Calculated properties

Crystal  Case  Theory  Remark  Gibbs energy change under standard-state conditions at 25 °C [kJ mol⁻¹]
aqueous conversion of [Au(SO4)2(H2O)2]⁻ (square planar, singlet, ligand bound by 2 sulfuryl O) to [Au(HSO4)(SO4)(OH)]⁻ (square planar, singlet, ligand bound by 3 sulfuryl O, protonated at sulfuryl O)  balanced by liquid water; ligand, in any protonation state: sulfate  LC-ωPBE-D3(BJ)/SMD//B3LYP-D4 with no outer waters  not checked against measurements  3.0
aqueous conversion of [Mn(H2PO4)(OH)(H2O)4]⁺ (octahedral, quintet, ligand bound by 1 phosphoryl O, protonated at phosphoryl O ×2) to [Mn(HPO4)(H2O)4]⁺ (octahedral, quintet, ligand bound by 2 phosphoryl O, protonated at phosphoryl O)  balanced by liquid water; ligand, in any protonation state: phosphate  r²SCAN-D4/SMD//B3LYP-D4 with no outer waters  not checked against measurements  8.3